{"formula": "monoclinic PtAg2Au4", "sg": "C2/m, No. 12", "xc": "r2SCAN", "intraband plasma frequency [eV]": 6.43, "square root of the mean-square Fermi velocity [×10⁵ m/s]": 9.70, "figure of merit ρ_0λ [×10⁻¹⁶ Ω m²]": 12.1, "ω_p,min [eV]": 4.82, "largest principal plasma frequency [eV]": 8.05, "electrical resistivity times electron mean free path (ρ·λ) for transport along the best axis [×10⁻¹⁶ Ω m²]": 7.74}
{"formula": "rhombohedral Sr2CoReO6", "sg": "R-3, No. 148", "xc": "r2SCAN+U", "intraband plasma frequency [eV]": 0.36, "square root of the mean-square Fermi velocity [×10⁵ m/s]": 0.99, "figure of merit ρ_0λ [×10⁻¹⁶ Ω m²]": 403, "ω_p,min [eV]": 0.35, "largest principal plasma frequency [eV]": 0.36, "electrical resistivity times electron mean free path (ρ·λ) for transport along the best axis [×10⁻¹⁶ Ω m²]": 390}
{"formula": "tetragonal Sc2MnInC", "sg": "P4/mmm, No. 123", "xc": "r2SCAN", "intraband plasma frequency [eV]": 3.27, "square root of the mean-square Fermi velocity [×10⁵ m/s]": 4.57, "figure of merit ρ_0λ [×10⁻¹⁶ Ω m²]": 23.5, "ω_p,min [eV]": 2.89, "largest principal plasma frequency [eV]": 3.45, "electrical resistivity times electron mean free path (ρ·λ) for transport along the best axis [×10⁻¹⁶ Ω m²]": 21.6}
{"formula": "trigonal Ba2CaSn6", "sg": "P-3m1, No. 164", "xc": "r2SCAN", "intraband plasma frequency [eV]": 3.89, "square root of the mean-square Fermi velocity [×10⁵ m/s]": 6.16, "figure of merit ρ_0λ [×10⁻¹⁶ Ω m²]": 21.1, "ω_p,min [eV]": 2.04, "largest principal plasma frequency [eV]": 4.55, "electrical resistivity times electron mean free path (ρ·λ) for transport along the best axis [×10⁻¹⁶ Ω m²]": 15.8}
{"formula": "tetragonal Au3Cd5", "sg": "I4/mcm, No. 140", "xc": "r2SCAN", "intraband plasma frequency [eV]": 5.17, "square root of the mean-square Fermi velocity [×10⁵ m/s]": 11.7, "figure of merit ρ_0λ [×10⁻¹⁶ Ω m²]": 23.0, "ω_p,min [eV]": 5.15, "largest principal plasma frequency [eV]": 5.19, "electrical resistivity times electron mean free path (ρ·λ) for transport along the best axis [×10⁻¹⁶ Ω m²]": 21.3}
{"formula": "tetragonal La2Pd4SnP3", "sg": "P-4m2, No. 115", "xc": "r2SCAN", "intraband plasma frequency [eV]": 2.95, "square root of the mean-square Fermi velocity [×10⁵ m/s]": 4.07, "figure of merit ρ_0λ [×10⁻¹⁶ Ω m²]": 24.6, "ω_p,min [eV]": 1.69, "largest principal plasma frequency [eV]": 3.41, "electrical resistivity times electron mean free path (ρ·λ) for transport along the best axis [×10⁻¹⁶ Ω m²]": 18.9}
{"formula": "cubic Ba2Sr6PdAu", "sg": "Fm-3m, No. 225", "xc": "r2SCAN", "intraband plasma frequency [eV]": 2.29, "square root of the mean-square Fermi velocity [×10⁵ m/s]": 4.00, "figure of merit ρ_0λ [×10⁻¹⁶ Ω m²]": 42.1}
{"formula": "tetragonal Mg5Pt3", "sg": "I4/mcm, No. 140", "xc": "r2SCAN", "intraband plasma frequency [eV]": 4.92, "square root of the mean-square Fermi velocity [×10⁵ m/s]": 6.98, "figure of merit ρ_0λ [×10⁻¹⁶ Ω m²]": 15.1, "ω_p,min [eV]": 4.79, "largest principal plasma frequency [eV]": 5.15, "electrical resistivity times electron mean free path (ρ·λ) for transport along the best axis [×10⁻¹⁶ Ω m²]": 14.3}
{"formula": "cubic VW2Cr", "sg": "Fm-3m, No. 225", "xc": "r2SCAN", "intraband plasma frequency [eV]": 6.54, "square root of the mean-square Fermi velocity [×10⁵ m/s]": 6.77, "figure of merit ρ_0λ [×10⁻¹⁶ Ω m²]": 8.46}
{"formula": "Tb2NiAs2", "sg": "P63/mmc", "xc": "r2SCAN", "intraband plasma frequency [eV]": 2.07, "square root of the mean-square Fermi velocity [×10⁵ m/s]": 3.80, "figure of merit ρ_0λ [×10⁻¹⁶ Ω m²]": 47.0, "ω_p,min [eV]": 1.57, "largest principal plasma frequency [eV]": 2.28, "electrical resistivity times electron mean free path (ρ·λ) for transport along the best axis [×10⁻¹⁶ Ω m²]": 39.9}
{"formula": "monoclinic Mo2CoNi6", "sg": "C2/m, No. 12", "xc": "r2SCAN", "intraband plasma frequency [eV]": 2.32, "square root of the mean-square Fermi velocity [×10⁵ m/s]": 1.54, "figure of merit ρ_0λ [×10⁻¹⁶ Ω m²]": 15.6, "ω_p,min [eV]": 2.02, "largest principal plasma frequency [eV]": 2.51, "electrical resistivity times electron mean free path (ρ·λ) for transport along the best axis [×10⁻¹⁶ Ω m²]": 14.1}
{"formula": "YPd4Ge", "sg": "Pmma", "xc": "r2SCAN", "intraband plasma frequency [eV]": 3.33, "square root of the mean-square Fermi velocity [×10⁵ m/s]": 5.02, "figure of merit ρ_0λ [×10⁻¹⁶ Ω m²]": 23.4, "ω_p,min [eV]": 2.34, "largest principal plasma frequency [eV]": 3.78, "electrical resistivity times electron mean free path (ρ·λ) for transport along the best axis [×10⁻¹⁶ Ω m²]": 17.4}
{"formula": "tetragonal ZrNbGe", "sg": "P4/nmm, No. 129", "xc": "r2SCAN", "intraband plasma frequency [eV]": 4.11, "square root of the mean-square Fermi velocity [×10⁵ m/s]": 5.34, "figure of merit ρ_0λ [×10⁻¹⁶ Ω m²]": 17.5, "ω_p,min [eV]": 2.78, "largest principal plasma frequency [eV]": 4.64, "electrical resistivity times electron mean free path (ρ·λ) for transport along the best axis [×10⁻¹⁶ Ω m²]": 14.8}
{"formula": "cubic V2FeGa", "sg": "F-43m, No. 216", "xc": "r2SCAN", "intraband plasma frequency [eV]": 1.50, "square root of the mean-square Fermi velocity [×10⁵ m/s]": 3.13, "figure of merit ρ_0λ [×10⁻¹⁶ Ω m²]": 69.3, "spin polarisation of the current [%]": -24}
{"formula": "monoclinic PtGa2Al8", "sg": "C2/m, No. 12", "xc": "r2SCAN", "intraband plasma frequency [eV]": 5.93, "square root of the mean-square Fermi velocity [×10⁵ m/s]": 9.10, "figure of merit ρ_0λ [×10⁻¹⁶ Ω m²]": 13.6, "ω_p,min [eV]": 4.69, "largest principal plasma frequency [eV]": 6.59, "electrical resistivity times electron mean free path (ρ·λ) for transport along the best axis [×10⁻¹⁶ Ω m²]": 11.4}
{"formula": "tetragonal Mg2NbRh3", "sg": "P4/mmm, No. 123", "xc": "r2SCAN", "intraband plasma frequency [eV]": 2.89, "square root of the mean-square Fermi velocity [×10⁵ m/s]": 3.94, "figure of merit ρ_0λ [×10⁻¹⁶ Ω m²]": 25.5, "ω_p,min [eV]": 2.87, "largest principal plasma frequency [eV]": 2.92, "electrical resistivity times electron mean free path (ρ·λ) for transport along the best axis [×10⁻¹⁶ Ω m²]": 24.9}
{"formula": "orthorhombic Zr3CBi", "sg": "Cmmm, No. 65", "xc": "r2SCAN", "intraband plasma frequency [eV]": 3.03, "square root of the mean-square Fermi velocity [×10⁵ m/s]": 3.32, "figure of merit ρ_0λ [×10⁻¹⁶ Ω m²]": 19.5, "ω_p,min [eV]": 2.42, "largest principal plasma frequency [eV]": 3.94, "electrical resistivity times electron mean free path (ρ·λ) for transport along the best axis [×10⁻¹⁶ Ω m²]": 11.7}
{"formula": "monoclinic Y4Sc3Rh2", "sg": "C2/m, No. 12", "xc": "r2SCAN", "intraband plasma frequency [eV]": 2.21, "square root of the mean-square Fermi velocity [×10⁵ m/s]": 2.41, "figure of merit ρ_0λ [×10⁻¹⁶ Ω m²]": 25.8, "ω_p,min [eV]": 1.67, "largest principal plasma frequency [eV]": 2.67, "electrical resistivity times electron mean free path (ρ·λ) for transport along the best axis [×10⁻¹⁶ Ω m²]": 17.7}
{"formula": "hexagonal Ba5In5Sn", "sg": "P-6m2, No. 187", "xc": "r2SCAN", "intraband plasma frequency [eV]": 1.95, "square root of the mean-square Fermi velocity [×10⁵ m/s]": 3.87, "figure of merit ρ_0λ [×10⁻¹⁶ Ω m²]": 54.3, "ω_p,min [eV]": 1.66, "largest principal plasma frequency [eV]": 2.08, "electrical resistivity times electron mean free path (ρ·λ) for transport along the best axis [×10⁻¹⁶ Ω m²]": 49.5}
{"formula": "orthorhombic Cu2Au7Al2", "sg": "Immm, No. 71", "xc": "r2SCAN", "intraband plasma frequency [eV]": 6.45, "square root of the mean-square Fermi velocity [×10⁵ m/s]": 9.98, "figure of merit ρ_0λ [×10⁻¹⁶ Ω m²]": 12.4, "ω_p,min [eV]": 6.00, "largest principal plasma frequency [eV]": 6.87, "electrical resistivity times electron mean free path (ρ·λ) for transport along the best axis [×10⁻¹⁶ Ω m²]": 11.0}
{"formula": "orthorhombic Ag2NiPO4", "sg": "Pmn21, No. 31", "xc": "r2SCAN+U", "intraband plasma frequency [eV]": 2.65, "square root of the mean-square Fermi velocity [×10⁵ m/s]": 6.15, "figure of merit ρ_0λ [×10⁻¹⁶ Ω m²]": 43.3, "ω_p,min [eV]": 0.60, "largest principal plasma frequency [eV]": 3.36, "electrical resistivity times electron mean free path (ρ·λ) for transport along the best axis [×10⁻¹⁶ Ω m²]": 27.3}
{"formula": "FeCoAl2", "sg": "P4/mmm", "xc": "r2SCAN", "intraband plasma frequency [eV]": 2.77, "square root of the mean-square Fermi velocity [×10⁵ m/s]": 3.61, "figure of merit ρ_0λ [×10⁻¹⁶ Ω m²]": 25.4, "ω_p,min [eV]": 2.65, "largest principal plasma frequency [eV]": 3.01, "electrical resistivity times electron mean free path (ρ·λ) for transport along the best axis [×10⁻¹⁶ Ω m²]": 24.0}
{"formula": "cubic YbPo", "sg": "Fm-3m, No. 225", "xc": "r2SCAN+rVV10", "intraband plasma frequency [eV]": 1.01, "square root of the mean-square Fermi velocity [×10⁵ m/s]": 2.32, "figure of merit ρ_0λ [×10⁻¹⁶ Ω m²]": 152}
{"formula": "orthorhombic PdPtAl", "sg": "Pnma, No. 62", "xc": "r2SCAN", "intraband plasma frequency [eV]": 4.79, "square root of the mean-square Fermi velocity [×10⁵ m/s]": 6.23, "figure of merit ρ_0λ [×10⁻¹⁶ Ω m²]": 14.5, "ω_p,min [eV]": 3.44, "largest principal plasma frequency [eV]": 5.89, "electrical resistivity times electron mean free path (ρ·λ) for transport along the best axis [×10⁻¹⁶ Ω m²]": 11.1}